Simulation summary

formula & symmetry & system & functional & remark & total energy per 13-atom cell referenced to the spin configuration whose moments reach 0.4 μB and add up to 0.7 μB [eV] \\
\hline
NbP & I41md & free-standing 0.66 nm thick (112) film, 6 atomic layers, unlike faces with the top one Nb-terminated, with 3.4 F atoms/nm² adsorbed in an ordered layer on the top face, in a competing spin state with moments of up to 0.42 μB that sum to 0.9 μB & r²SCAN & magnetic here, unlike the bulk, perhaps spuriously; functionals differ widely on its moments & -0.001 \\